Calculated properties

wurtzite GaN (P63mc, #186), pair made of B on the Ga site and B on the Ga site, charge +1, spin 1/2, about C1 symmetry, nucleus: B with 3 N at 1.52 to 1.53 Å, part of the defect, 2.92 Å from the atom with the most spin by r2SCAN on HSE06 geometries (remark: in a test radical the isotropic part was over 25% off the all-electron value) -> isotropic hyperfine parameter a for ¹¹B -0.34 MHz, ¹¹B anisotropic hyperfine constant b (A∥ = a + 2b) 0.58 MHz
the fourth transition state in the aqueous cleavage of the B-O bond of B(OH)2-OB(OH)2 (a cluster model of B2O3) by water, 3 further explicit waters, in pure water, associative path; at this point: B-O breaks by B3LYP-D4/C-PCM -> length of the B–O bond to the leaving group 1.754 Å, abs(ν_imag) 67 1/cm
the gas-phase dissociative electron attachment e⁻ + GeH3(vinyl) → GeH3⁻ + C2H3 by CCSD(T)//ωB97X-D3(BJ) (remark: not checked against measurements) -> minimum energy thermochemically required for the reaction at 0 K 2.05 eV
3C-SiC (F-43m), F on C's site, charge +3, no free-carrier scattering, 1e20 defects/cm³ by r2SCAN + T-matrix and Boltzmann transport (remark: this method missed its lab check on dopants that give free carriers; rough, as a distortion around the defect is nearly unstable) -> phonon thermal conductivity at 300 K with the defect's mass mismatch but unchanged force constants 487 W m⁻¹ K⁻¹
bare rutile SnO2(110), ligand transfer O* + SF4 → O-SF3* + F*, which hands F to a top Sn atom (originally bonded to 5 O), 1.29 nm² cell by HSE06-D3(BJ)//r2SCAN+rVV10 (remark: not checked against measurements; sensitive to the slab's thickness) -> reaction energy relative to the separated reactants -1.98 eV
amorphous Ga-Zn-O with Ga:Zn = 1:2, Zn atom (with a share of the trapped electrons; neighbours O at 1.99, 2.04 and 2.06 Å; nearest metal Ga at 2.57 Å; 1.63 Å from the defect) at an O vacancy (charge 0; the missing O was bonded to 1 Ga and 2 Zn; nearest metals Ga at 1.5 Å, Zn at 1.6 Å, Zn at 2.0 Å, Ga at 3.1 Å and Zn at 3.6 Å) by r²SCAN (remark: a learned potential made the glass) -> gain ΔN_s in sphere-integrated s-state occupation, referenced to the same atom in the defect-free system 0.05
amorphous InGaZnO4 with a low mass density of 5.53 g cm⁻³, O atom (bonded to 1 Ga and 2 Zn; 2.87 Å from the defect) at an O vacancy holding one H (charge -1; as H on metal; the missing O was bonded to 2 In and 1 Ga; nearest metals Ga at 2.0 Å, In at 2.6 Å, In at 2.9 Å, Ga at 2.9 Å and Zn at 3.3 Å) by HSE06 on r2SCAN geometries (remark: such values missed their lab check; a learned potential made the glass; metals trap two of the electrons, and in HSE06 such forms are almost never as stable as charge +1) -> ¹⁷O NMR quadrupolar coupling parameter C_Q 3.85 MHz
(2×1)-reconstructed Si(001) with all other surface sites left bare, band of the bend of SiH bonded to Ge and two Si (2 modes per cell) at the reacting site before the step H* + H* → H2(g) (at the two atoms of one dimer (Si-H and Ge-H)), in-plane cell area of 2.4 nm² by r2SCAN+rVV10 (remark: not checked against measurements; this method's intensities are noisy on Si and Ge, and weak ones by twofold or more) -> surface-normal component of the infrared intensity per cell 0.0 km/mol
Hg + Pb system (two neutral atoms in free space), minimum-energy electronic state among those found by scalar-relativistic r2SCAN -> highest occupied molecular orbital energy at a separation of 1 Å -7.31 eV, highest occupied molecular orbital energy at a separation of 1.1 Å -6.57 eV, highest occupied molecular orbital energy at a separation of 1.2 Å -5.68 eV, highest occupied molecular orbital energy at a separation of 1.3 Å -5.04 eV, highest occupied molecular orbital energy at a separation of 1.4 Å -5.32 eV, highest occupied molecular orbital energy at a separation of 1.5 Å -5.55 eV
amorphous In-Ga-Zn oxide (In:Ga:Zn = 2:1:1), H atom (neighbours Zn at 1.72 Å (which has 3 O), In at 1.80 Å (4 O); nearest O at 2.48 and 2.63 Å) at an O vacancy holding two H (charge +2; as one H on metal and a hydroxyl; the missing O was bonded to 1 In, 1 Ga and 2 Zn; nearest metals In at 1.8 Å, Zn at 2.0 Å, Zn at 2.2 Å, Ga at 2.4 Å and Zn at 3.6 Å) by r²SCAN (remark: such values missed their lab check, which had only other elements; a learned potential made the glass) -> ²H quadrupole coupling constant C_Q 0.084 MHz, asymmetry parameter η of the electric field gradient tensor 0.07
5-atom Pt cluster on the Ru(0001) surface, most favorable adsorption geometry found, cluster unreacted with the surface by GGA-PBEsol (remark: the same calculation in r2SCAN+rVV10 missed its lab check; a larger cell may hold a lower, longer shape; the program warned about an electronic state) -> per-atom atomisation energy of the adsorbed cluster into gas-phase atoms, leaving the clean slab 6.24 eV
NiCuSb2 (P-3m1), r2SCAN structure by HSE -> ballistic conductance per unit area across the (0001) plane 0.531 ×10¹⁵ S/m², ballistic conductance per unit area across the (10-10) plane 0.680 ×10¹⁵ S/m², ballistic conductance per unit area across the (11-20) plane 0.690 ×10¹⁵ S/m², ballistic conductance per unit area across the (10-11) plane 0.624 ×10¹⁵ S/m²
reaction Mo(CO)6* → Mo(CO)5* + CO* on Si-terminated tetragonal MoSi2(112) precovered with 2.4 Cl per nm², in-plane cell area 1.65 nm² by RPBE//rev-vdW-DF2 -> reverse barrier height, E_b,rev, from products at infinite separation on the surface 1.58 eV, transition-state energy referenced to the vapor-phase reactant 2.13 eV
gas-phase dissociation Ta(allyl)Cl4⁻ → TaCl4 + allyl⁻ by ωB97M-V//ωB97X-D3(BJ) (remark: not checked against measurements) -> dissociation energy (T = 0 K) 3.94 eV
pristine TiN (100) facet, C atom (bonded to 2 O and C, and to N of the surface) of intact adsorbed tBuCOOH, at a coverage of 0.86/nm² by PBEsol ΔSCF on r2SCAN+rVV10 geometries (remark: not checked against measurements; at best metastable, as a reacted form is lower; the hole is probably overscreened in this small cell) -> core-level C 1s binding-energy shift (relative to C bonded to 2 O and C in gaseous tBuCOOH, after adding the adsorbate-free surface's work function) -3.16 eV
monoclinic HfO2, pair made of a vacancy on the O sublattice and Sn on the Hf site, charge +1, spin 1/2, on the O site with 3 Hf at a mean 2.08 Å, about C1 symmetry, nucleus: O with 4 Hf at 2.10 to 2.34 Å, 4.15 Å from the atom with the most spin by HSE (remark: this charge is never the stable one) -> isotropic hyperfine parameter a for ¹⁷O -7.91 MHz, axial component of the ¹⁷O hyperfine tensor, (A∥ − A_iso)/2 -2.20 MHz, ¹⁷O NQCC -1.12 MHz, η_Q 0.38, net spin within the atom's Voronoi cell 0.029 electrons, net s-electron spin within the atom's projector augmented-wave sphere 0.001 electrons